DFT results

Within PET-OMat-S (machine-learned potential), tetragonal Ir₄Ti₄Zr₅ (I4/m, no. 87) is found to have a compression modulus of 144 GPa.
La2Zr2O5Te2 (I4/mmm) was studied in N12 (remark: doubtful: it includes the strain energy of another functional's geometry), where its formation energy from the elements equals -2.86 eV/atom.